[DFT (PBEsol)] LiYPo2 (R-3m): heat of formation = -1.04 eV atom⁻¹
[DFT (PBEsol)] MgAlInTe4 (Ama2): heat of formation = -0.45 eV atom⁻¹
[DFT (PBEsol)] TaRhNi4 (F-43m): heat of formation = -0.31 eV atom⁻¹
[DFT (PBEsol)] Ti3Cu3O (Fd-3m): heat of formation = -0.91 eV atom⁻¹
[optPBE-vdW] YLu3Si4 (Cm): heat of formation = -0.76 eV atom⁻¹
[RPA@r²SCAN] ordered Hf0.5Ti0.5Pd2 (Cmmm): heat of formation = -0.74 eV atom⁻¹
[hybrid DFT (HSE06)] Ag2WSe4 (I-42m) (remark: doubtful: it includes the strain energy of another functional's geometry): heat of formation = -0.26 eV atom⁻¹
[DFT (r2SCAN)] TiTaNbIr (F-43m): heat of formation = -0.52 eV atom⁻¹
[DFT (LDA)] Zr3SnSi (Cmmm) (remark: doubtful: it includes the strain energy of another functional's geometry): heat of formation = -0.75 eV atom⁻¹
[DFT (LDA)] CuNi5Sb2 (I4/mmm) (remark: doubtful: it includes the strain energy of another functional's geometry): heat of formation = -0.01 eV atom⁻¹
[r²SCAN+D4] ordered BeHg0.5Zn0.5S2 (Cm) (remark: doubtful: it includes the strain energy of another functional's geometry): heat of formation = -0.87 eV atom⁻¹
[DFT (r2SCAN)] CsLiTlBi (R3m): heat of formation = -0.45 eV atom⁻¹